Computed values

We ran rVV10 on Pb2Te3 (R-3m) and found that its density of states within about 0.2 eV of the Fermi level is 0.926 states/eV per atom. We ran HSE06 hybrid DFT on FeMgPt2 (P4/mmm) (+1% biaxial strain in the (001) plane, other dimensions held) and found that its density of states within about 0.2 eV of the Fermi level is 0.231 states/eV per atom, its spin polarisation near the Fermi level is -25.53 %, its largest spin moment on one atom is 3.714 μB, its energy relative to the unstrained cell is 3.161 meV/atom and its mean in-plane stress, positive in tension is 3.234 GPa. When Pt3Au2 (R-3m) (+1.5% shear strain between [11-20] and [0001]) is calculated with DFT-LDA, the density of states within about 0.2 eV of the Fermi level is 1.015 states/eV per atom. We ran optB88-vdW on AgSTe2 (Cm) and found that its density of states within about 0.2 eV of the Fermi level is 0.367 states/eV per atom, its mean Fermi velocity is 4.681 10⁵ m/s, its Drude plasma energy (mean over directions) is 3.019 eV and its resistivity times mean free path, ρλ (mean over directions) is 29.23 10⁻¹⁶ Ω m². We ran HSE06 hybrid DFT on Al3PdSc2 (R-3m) and found that its density of states within about 0.2 eV of the Fermi level is 0.549 states/eV per atom. When C3Ge5 (R3m) (on the lattice of Si5C3) is calculated with rev-vdW-DF2, the density of states within about 0.2 eV of the Fermi level is 0.171 states/eV per atom. We ran DFT (PBEsol) on RuPt2Al4 (R-3m) (+2% uniaxial strain along [0001], other dimensions held) and found that its density of states within about 0.2 eV of the Fermi level is 0.261 states/eV per atom, its energy relative to the unstrained cell is 5.252 meV/atom and its uniaxial stress, positive in tension is 5.477 GPa. We ran TM on Ag2Ca3Pd (P4/mmm) (remark: doubtful) and found that its density of states within about 0.2 eV of the Fermi level is 0.516 states/eV per atom. When Co3Ge2Sn2 (Immm) is calculated with r2SCAN meta-GGA, the density of states within about 0.2 eV of the Fermi level is 0.359 states/eV per atom, the spin polarisation near the Fermi level is 20.21 % and the largest spin moment on one atom is 1.075 μB. We ran r2SCAN+D3(BJ) on Nb5Pd (Cmmm) (+2% biaxial strain in the (010) plane, other dimensions held) and found that its density of states within about 0.2 eV of the Fermi level is 0.856 states/eV per atom, its energy relative to the unstrained cell is 17.05 meV/atom and its mean in-plane stress, positive in tension is 7.620 GPa. When SSeTe2Ti2 (Pm) is calculated with optB88-vdW, the density of states within about 0.2 eV of the Fermi level is 0.405 states/eV per atom. When ordered Zr1.5Ti1.5Te2 (Amm2) (+2% uniaxial strain along [100]) is calculated with DFT-LDA (remark: doubtful), the density of states within about 0.2 eV of the Fermi level is 0.686 states/eV per atom. We ran DFT (PBEsol) on LiCu2Si (Fm-3m) (at 20 GPa) and found that its density of states within about 0.2 eV of the Fermi level is 0.198 states/eV per atom, its mean Fermi velocity is 11.31 10⁵ m/s, its shear modulus (Hill average) is 89.08 GPa, its Young's modulus (Hill average) is 233.4 GPa, its elastic constant C11 is 255.9 GPa and its elastic constant C12 is 178.9 GPa. When C4Si3V (Cm) is calculated with r2SCAN+D3(BJ)-ATM, the density of states within about 0.2 eV of the Fermi level is 0.243 states/eV per atom, the spin polarisation near the Fermi level is 99.04 % and the largest spin moment on one atom is 0.818 μB. We ran PBEsol+SOC on EuGe2Ir2 (I4/mmm) and found that its density of states within about 0.2 eV of the Fermi level is 1.095 states/eV per atom, its largest spin moment on one atom is 6.423 μB and its largest orbital moment on one atom, in size is 0.383 μB. We ran HISS on Hf2ZrWN4 (Pmm2) and found that its density of states within about 0.2 eV of the Fermi level is 0.241 states/eV per atom.